bare Al(111) slab, surface Al atom (bonded to 9 Al, and to Al of the adsorbate; level with the adsorbate-free surface's top heavy atom; one of 2 alike) beside the adsorbed product of the step AlHMe2 → AlMe2* + H*, at a coverage of 0.91/nm² by r2SCAN ΔSCF on r2SCAN+rVV10 geometries (remark: its lab check passed, but had no case like this; the product may have lower forms) → E_B(Al 2p3/2) (E_F = 0, calibrated to one experimental line) 72.46 eV, Al 2p3/2 core-level shift with respect to the substrate line -0.19 eV, Al 2p3/2 initial-state shift vs. the substrate line -0.18 eV, final-state term of ΔE_B(Al 2p3/2) relative to the substrate peak -0.01 eV